According to rev-vdW-DF2, CHOH adsorbed on Ir(111) precovered with 2.5 Me-amd per nm² (1.61 nm² cell, Me-amd: N,N'-dimethylacetamidinate) has a net Bader charge on the adsorbate of -0.22 e, a work function change on adsorption of 0.05 eV and a highest harmonic wavenumber of the adsorbate of 3230 cm-1.

According to r²SCAN+rVV10, C2H4 adsorbed on bare wurtzite ZnO(10-10) (coverage 0.75 per nm², intact) has a net Bader charge on the adsorbate of 0.11 e and a vacuum level shift on adsorption of -0.48 eV.

At the rev-vdW-DF2 level, O3 adsorbed on Rh(111) with a precoverage of 3.0 PF3 nm⁻² (1.01 nm² of surface per periodic cell) (remark: an adsorbed state may be short-lived; only a state on top of the layer, and a chemisorbed one may have been missed; it may split as it lands) shows a net Bader charge on the adsorbate of -0.12 e, a work function change on adsorption of 0.40 eV and a highest harmonic wavenumber of the adsorbate of 1118 cm-1.

At the r²SCAN+rVV10 level, CF2/Ge(110):H, with each top-layer Ge bonded to a single H (undissociated, 0.74 molecules/nm²) (remark: at best metastable, as a reacted form is lower in r2SCAN+rVV10) shows a net Bader charge on the adsorbate of -0.19 e and a vacuum level shift on adsorption of 0.31 eV.

According to rev-vdW-DF2, SiH3CH3 adsorbed on the Si-terminated Mo3Si(110) surface pre-covered by 17.7 F nm⁻² (1.35 nm² of surface per periodic cell) (remark: the surface itself rearranges) has a net Bader charge on the adsorbate of 0.03 e, a work function change on adsorption of -0.01 eV and a highest harmonic wavenumber of the adsorbate of 3035 cm-1.